A Ga atom (bonded to 4 O at 1.80 to 1.86 Å) in amorphous In-Ga-Zn oxide (In:Ga:Zn = 1:2:1) (defect-free, quenched sample 1) was studied in r2SCAN with semicore states (remark: such values missed their lab check; a learned potential made the glass), where its quadrupole coupling C_Q of ⁷¹Ga equals -11.1 MHz. P42/nmc tetragonal HfO2 containing 3.12% lanthanum and 3.12% niobium on the metal sites (stress-free, one quasi-random Hf30LaNbO64 cell) was studied in HSE06 (remark: not checked against measurements; the tetragonal cell is distorted, and is tetragonal only on average), where its calculated band gap (counting any defect levels) equals 4.85 eV. The reaction OH* + benzotriazole → C6H4N3* + H2O on amorphous SiO2 surface with an OH density of 4.1 nm⁻² (1.45 nm² cell) was studied in HSE06-D3(BJ)//r2SCAN+rVV10 (remark: r2SCAN+rVV10 missed its lab check on barriers; one patch of a glass that a learned potential made; the slab has a lower form), where its activation barrier (from the adsorbed state) equals 1.45 eV and its transition-state energy (relative to the separated reactants) equals -0.10 eV. the first transition state in the aqueous cleavage of the In-P bond of InCl2(H2O)-PH2 (a cluster model of InP) by water (3 further explicit waters, in pure water, hydrolysis; at this point: H transfer) was studied in ωB97M-V/SMD//B3LYP-D4, where its In-P Wiberg bond order (bond to the leaving group) equals 0.73, its intrinsic atomic orbital charge on the central In equals 1.17 e and its intrinsic atomic orbital charge on the leaving P equals 0.01 e. Within HSE06, titanium in an interstitial position in zircon-type hafnium orthosilicate (in the lowest form on its migration path) (remark: the supercell may bias an open shell's anisotropy; not checked against measurements) is found to have a lowest principal value of the elastic dipole (positive if it expands the crystal) (charge +2, Fermi level at the valence band top) of 9.4 eV, a middle principal value of the elastic dipole (positive if it expands the crystal) (charge +2, Fermi level at the valence band top) of 12.7 eV and a highest principal value of the elastic dipole (positive if it expands the crystal) (charge +2, Fermi level at the valence band top) of 25.1 eV. The band of the N-C stretch of CH3 bonded to N (mixed with the N-C stretch of CH2 bonded to C and N; skeletal bend at Hf bonded to five N; the highest in wavenumber of 3 such; one mode per cell) at the reacting site after the step N-H* + Hf(NEtMe)4 → N-Hf(NEtMe)3* + HNEtMe on AlN(10-10), with one NH2 on each top Al and one H on each top N (0.9 nm² cell) was studied in rev-vdW-DF2 (remark: not checked against measurements; the product may have lower forms), where its infrared intensity (per cell, field normal to the surface) equals 1.8 km/mol. A hafnium-on-lead substitution in Pb2ZrTiO6 (PZT 50/50) in R3m (on the 3a site with 9 O neighbours at a mean 2.77 Å) was studied in r2SCAN with HSE06 band edges + a polaron self-interaction correction (remark: a lower state may be missing), where its zero phonon line (hole capture at charge +1) equals 3.17 eV, its relaxation energy (hole capture at charge +1) equals 0.83 eV, its mean phonon energy (hole capture at charge +1) equals 74 meV, its lower bound on the Huang Rhys factor (hole capture at charge +1) equals 11.1, its classical barrier to nonradiative capture (hole capture at charge +1) equals 1.66 eV and its emission width at 300 K (hole capture at charge +1) equals 0.62 eV. Within r2SCAN, nitrogen in an interstitial position paired with hydrogen in an interstitial position in monoclinic hafnia (charge 0, C1 symmetry, local vibrational mode: the 2nd highest of 4, a bend or wag of H across its bond to N) is found to have an isotope shift of the harmonic wavenumber (D in place of the defect's H) of -382.5 cm-1, a harmonic H/D wavenumber ratio (D in place of the defect's H) of 1.355, an isotope shift of the harmonic wavenumber (¹⁵N in place of ¹⁴N at the defect's N) of -2.4 cm-1 and an isotope shift of the harmonic wavenumber (¹⁸O in place of ¹⁶O at an O 1.48 Å from the defect's N) of -2.8 cm-1. Within a collision-limit estimate on ωB97M(2)//PBE0-D3(BJ), the gas-phase reaction YCp3(OMe2) → YCp3 + Me2O (remark: not checked against measurements) is found to have a log10 of an upper bound on the high-pressure rate constant in s⁻¹ (200 °C) of 12.0 and a log10 of an upper bound on the high-pressure rate constant in s⁻¹ (300 °C) of 13.0. Within PBEsol (partly with r2SCAN force constants) + T-matrix and Boltzmann transport, a vanadium-on-gallium substitution in zinc-blende gallium(III) phosphide in F-43m (neutral, 2 unpaired electrons, 1e20 defects/cm³) (remark: the same calculation in r2SCAN missed its lab check; leaves out scattering by the defect's spin or reorientation; from a small supercell, whose images affect the defect strongly) is found to have a mean phonon-defect scattering rate (0.5 THz) of 0.012 ns⁻¹, a mean phonon-defect scattering rate (1 THz) of 0.22 ns⁻¹, a mean phonon-defect scattering rate (1.5 THz) of 1.6 ns⁻¹, a mean phonon-defect scattering rate (2 THz) of 7.5 ns⁻¹ and a mean phonon-defect scattering rate (3 THz) of 31 ns⁻¹. Within r2SCAN molecular dynamics, the recoil ejection of Cl from the surface of Si0.5Ge0.5(100)-(2×1), with one H on each dimer atom, then modified (H replaced by Cl: 6.5 per nm²) (kick along the outward normal to the Cl atom, which has 1 Cl-Ge bond to the surface and is outermost, 1.22 nm² cell at 0 K, one trajectory after a recoil of 4.014 eV) is found to have a rise of the Cl (at 13.19 fs) of 0.58 Å, a rise of the Cl (at 25.17 fs) of 1.02 Å, a rise of the Cl (at 43.24 fs) of 1.55 Å, a rise of the Cl (at 66.26 fs) of 2.05 Å and a rise of the Cl (at 94.08 fs) of 2.53 Å. Rh in Fm-3m (in compression along [111], other stresses relaxed) was studied in r2SCAN (remark: run without spin, though a magnetic state lies lower at the highest stress; past the first instability in r2SCAN), where its volume change (at 12% compressive strain) equals -3.7 %, its volume change (at 14% compressive strain) equals -3.2 %, its volume change (at 15% compressive strain) equals -2.3 %, its volume change (at 15.5% compressive strain) equals -2.0 %, its volume change (at 16% compressive strain) equals -1.5 % and its volume change (at 16.5% compressive strain) equals -1.0 %. The (3 2 -1) surface of WSi2 (C11b structure, unreconstructed, vicinal to (110), second lowest-energy edge termination in PBEsol at midway chemical potentials, whose least coordinated atom is Si with 5 neighbours, with 1 more Si atom per period than the crystal and its terraces would have) was studied in r2SCAN+rVV10 on rescaled PBEsol geometries (remark: not checked against measurements), where its surface energy (chemical potentials midway between the pure elements' limits) equals 2.84 J/m². one additional H atom incorporated in an amorphous Ru50Ta50 matrix (in one cell, at the highest saddle of the easiest endless path, with nearby atoms Ta 1.79, Ta 1.81, Ta 1.82 Å away) was studied in r2SCAN (remark: a learned potential made the glass), where its Bader charge of H equals -0.63 e, its rough partial volume of H equals 3.4 Å³ and its largest displacement of a host atom (one of Ta) equals 0.11 Å. Within transition-state theory on r2SCAN+rVV10, one Cl2 molecule in amorphous SiOC (9 at.% C, no H, modeled as Si42C10O64) (at one cell's bottleneck, in a ring of 10 Si, 1 C and 9 O atoms, centred 2.39 Å from the nearest atom of the undisturbed glass, closest contact Cl to O 2.62 Å) (remark: not checked against measurements; the glass is a bond-switching model; may hold only below about 10^2 Pa; for the intact gas, which may also react with the glass; uncertain by an order of magnitude or more; a real film may be far more permeable) is found to have a log10 of the permeability in mol/(m s Pa) (that cell's, dilute gas, 25 °C) of -32.6. Within CCSD(T)//PBE0-D3(BJ), the gas-phase reaction GaH2(NEtMe) → GaH + HNEtMe (remark: not checked against measurements) is found to have a reaction enthalpy at 298 K of 114.4 kJ/mol. an Ru atom dissolved interstitially in amorphous Si3N4 (Fermi level at mid-gap) was studied in r2SCAN (remark: not checked against measurements; a learned potential made the glass; the guest binds to a flaw of the glass in some cells), where its most stable charge state equals 0.00 e. substitutional Sb at a top-layer Si site of the Si-terminated PtSi(011) surface (axes b < a < c) was studied in r2SCAN+rVV10 on rescaled rev-vdW-DF2 geometries (remark: the same calculation in rev-vdW-DF2 missed its lab check on pure metals), where its substitution energy (Sb taken from gaseous SbH3 minus 3/2 H2, Si returned to solid Si) equals -2.07 eV and its segregation energy (from the like site 5.1 Å deep, negative if this site is favored) equals -2.33 eV. Within HSE06 ΔSCF on r2SCAN geometries, an O atom (neighbours Zn at 1.92 Å (which has 4 O), Zn at 2.08 Å (4 O), In at 2.14 Å (5 O), In at 2.15 Å (5 O); 3.33 Å from the defect) at an O vacancy (charge +2; the missing O was bonded to 3 In and 1 Zn; nearest metals Zn at 2.1 Å, In at 2.2 Å, In at 2.8 Å, In at 2.9 Å and Ga at 3.1 Å) in non-crystalline In–Ga–Zn oxide with [In]:[Ga]:[Zn] = 2:1:1 (remark: not checked against measurements; a learned potential made the glass; includes a lasting rearrangement of the glass; without the cell's charged background, about 0.2 eV higher per unit of positive charge) is found to have a core-level O 1s binding-energy shift (relative to its element's mean in the defect-free film) of 0.38 eV. The reaction Mo(CO)6 → MoC6O6(NH2)* (in which the surface's Si-N bond parts, with what it took from the surface in brackets) at a full inhibitor layer of HCOOH (bound by HCOOH + NH2* → CHO2* + NH3; 4.3 per nm²) on non-crystalline Si3N4 with 4.3 surface NH2 and 4.3 surface NH per square nanometer (1.16 nm² cell, gas at 10 Pa) was studied in transition-state theory on ωB97M-V//r2SCAN+rVV10 (remark: not checked against measurements; its edge-sharing tetrahedra may be unusually reactive; one patch of a glass that a learned potential made; the slab has a lower form; with estimated vibrations), where its log10 of the rate constant of the reaction from the adsorbed state in s⁻¹ (250 °C) equals -4.7. Within r2SCAN, Sc on In's site in bixbyite In2O3 in Ia-3 (charge 0, on the In site with 6 O at 2.13 to 2.23 Å) (remark: such values missed their lab check) is found to have an initial-state O 1s binding-energy shift from the perfect crystal (mean over 2 atoms 2.1 Å from the defect's centre, the lower in value of 2 sorts there) of -0.20 eV, an initial-state O 1s binding-energy shift from the perfect crystal (mean over 2 atoms 2.1 Å from the defect's centre, the higher in value of 2 sorts there) of -0.14 eV, an initial-state O 1s binding-energy shift from the perfect crystal (mean over 2 atoms 2.2 Å from the defect's centre) of -0.20 eV, an initial-state O 1s binding-energy shift from the perfect crystal (mean over 2 atoms 3.8 Å from the defect's centre) of 0.01 eV and an initial-state O 1s binding-energy shift from the perfect crystal (mean over 2 atoms 4.3 Å from the defect's centre) of 0.02 eV. the reaction Mo(OH)Cl4* → MoCl4* + OH* on Mo(111) was studied in harmonic transition-state theory on rev-vdW-DF2 (remark: this method missed its lab check on barriers; the path may rise further; only an estimate, as no saddle converged; further bonds break past the saddle), where its log10 of the forward rate constant in s⁻¹ (200 °C) equals 12.1, its log10 of the forward rate constant in s⁻¹ (300 °C) equals 12.1, its log10 of the forward rate constant in s⁻¹ (400 °C) equals 12.1 and its log10 of the backward rate constant in s⁻¹ (300 °C, per site at unit coverages) equals 12.6. Within BEEF-vdW on rescaled rev-vdW-DF2 geometries, P in place of one Mo atom 3.1 Å below the Si-terminated tetragonal MoSi2(112) surface (remark: the same calculation in rev-vdW-DF2 missed its lab check on pure metals; metastable, as a structure with a displaced host atom lies lower) is found to have a substitution energy (P taken from gaseous PH3 minus 3/2 H2, Mo returned to solid Mo) of 3.71 eV and a segregation energy (from the like site 5.0 Å deep, negative if this site is favored) of -0.75 eV. an isolated system of one neutral strontium atom and one neutral hafnium atom (lowest electronic state found, relative to the separate atoms) was studied in scalar-relativistic MP2 (remark: not checked against measurements; lacks spin-orbit coupling, which matters here), where its interaction energy (1.1 Å apart) equals 142.5 eV, its interaction energy (1.2 Å apart) equals 93.96 eV, its interaction energy (1.3 Å apart) equals 62.64 eV, its interaction energy (1.4 Å apart) equals 41.97 eV, its interaction energy (1.5 Å apart) equals 28.32 eV and its interaction energy (1.6 Å apart) equals 19.25 eV. Methoxo(methyl)bis(methylcyclopentadienyl)hafnium adsorbed on a full inhibitor layer of butylphosphonic acid (bound by BuPO3H2 → PC4H10O3* + ½ H2; 5.4 per nm²) on W(110) (clean surface) (1.48 nm² cell, gas at 10 Pa) was studied in transition-state theory on optB88-vdW//r2SCAN+rVV10 (remark: not checked against measurements; with estimated vibrations), where its log10 of the equilibrium fractional coverage by the intact molecule, ignoring reactions (250 °C) equals -7.9. Within harmonic transition-state theory on optB88-vdW//rev-vdW-DF2, the reaction CH3CH(CH2)NC(CH3)O* + O* → CH3CH(CH)NC(CH3)O* + OH* on the Co(0001) surface (remark: the same calculation in rev-vdW-DF2 missed its lab check on barriers) is found to have a log10 of the forward rate constant in s⁻¹ (200 °C, per site at unit coverages) of 2.4, a log10 of the forward rate constant in s⁻¹ (300 °C, per site at unit coverages) of 4.3, a log10 of the forward rate constant in s⁻¹ (400 °C, per site at unit coverages) of 5.7 and a log10 of the backward rate constant in s⁻¹ (300 °C, per site at unit coverages) of 5.2. Within r2SCAN ΔSCF, a zinc antisite on the gallium site paired with a magnesium-on-zinc substitution in InGaZnO4 (IGZO) in P2/m (Ga and Zn ordered in rows, charge -1, atom: Zn with 5 O at 1.98 to 2.34 Å, part of the defect) (remark: such values missed their lab check, which had only other elements) is found to have a core-level Zn 2p binding-energy shift (relative to the perfect crystal) of -0.53 eV, an initial-state part of the Zn 2p shift (relative to the perfect crystal) of -0.53 eV and a final-state (screening) part of the Zn 2p shift (relative to the perfect crystal) of 0.00 eV. The reaction Hf(NMe2)4 → Hf(NMe2)3* + NMe2* (Hf(NMe2)4 = tetrakis(dimethylamido)hafnium) at a full inhibitor layer of thiophene (bound by thiophene → C4H3S* + ½ H2; 4.7 per nm²), less one molecule per cell, on Cu(111) (clean surface) (1.48 nm² cell) was studied in r2SCAN+rVV10 (remark: not checked against measurements; a surface atom is drawn up, over an unknown barrier; an unconfirmed saddle; the inhibitors move aside, over an unknown barrier), where its transition-state energy (relative to the separated reactants) equals 1.21 eV and its activation barrier (from the adsorbed state) equals 2.07 eV. Within PBEsol, Y-doped wurtzite Al0.75Sc0.25N with Y on 8.33% of cation sites ((0001) film at 0% biaxial strain, one quasi-random Al32Sc12Y4N48 cell, lowest unconstrained path found for polarization reversal in 48 formula units) (remark: not checked against measurements) is found to have a switching barrier of 62.0 meV per formula unit. Within PBEsol (partly with r2SCAN force constants) + T-matrix and Boltzmann transport, P on In's site in zinc-blende InAs in F-43m (charge +2, no free-carrier scattering, 1e20 defects/cm³) (remark: the same calculation in r2SCAN missed its lab check on dopants that give free carriers; the defect's scattering is probably a little low; the host's gap nearly or wholly closes in this functional) is found to have a lattice thermal conductivity at 200 K of 20.9 W/(m K), a lattice thermal conductivity at 400 K of 10.4 W/(m K) and a lattice thermal conductivity at 600 K of 6.75 W/(m K). The band of the Si-H stretch of SiH bonded to three Si (the lower in wavenumber of 2 such; 2 modes per cell) at the reacting site after the step Si-H* + Hf(NEtMe)4 → Si-Hf(NEtMe)3* + HNEtMe on H-terminated Si(111) (one H per surface Si atom) (1.2 nm² cell) was studied in r2SCAN+rVV10 (remark: the product may have lower forms), where its mean length of the stretching bonds equals 1.500 Å and its Cartesian force constant between the bond's two atoms (along the bond) equals 15.4 eV/Å². Within r2SCAN, PtAl2 (platinum dialuminide) in Fm-3m (fluorite-type structure, in tension along [110], other stresses relaxed) is found to have a transverse strain (along [001], at 15% tensile strain) of -3.5 % and a transverse strain (along [001], at 17.5% tensile strain) of -3.7 %.